Simulation summary

With DFT-r2SCAN, we obtain for neutral antisite lead on the sulfur sublattice (PbS) in MgPb2SSe2 (P3m1, no. 156) (24-atom supercell) a mean radial shift ⟨Δr⟩ of the defect's first neighbours (negative if inward) of 0.147 Å and a largest host-atom relaxation distance of 0.321 Å.